{"formula": "C-type Dy2O3", "case": "substitutional Ta impurity at the Dy site (Ta_Dy), substitutional on Wyckoff letter d (multiplicity 24), surrounded by 6 oxygen atoms averaging 2.28 Å away", "xc": "HSE", "nearest-neighbour distance d_NN of Ta (neighbour: O), charge +2 [Å]": 1.97, "Ta off-site displacement, q = +2 [Å]": 0.02, "nearest-neighbour distance d_NN of Ta (neighbour: O), charge +1 [Å]": 2.00, "Ta off-site displacement, q = +1 [Å]": 0.04, "nearest-neighbour distance d_NN of Ta (neighbour: O), charge 0 [Å]": 1.96, "Ta off-site displacement, q = 0 [Å]": 0.53}
{"formula": "rhombohedral YOF", "case": "substitutional Ta impurity at the Y site (Ta_Y)", "xc": "DD-RSH-CAM", "nearest-neighbour distance d_NN of Ta (neighbour: O), charge -2 [Å]": 2.01, "Ta off-site displacement, q = -2 [Å]": 0.97, "nearest-neighbour distance d_NN of Ta (neighbour: O), charge -3 [Å]": 1.90, "Ta off-site displacement, q = -3 [Å]": 0.74}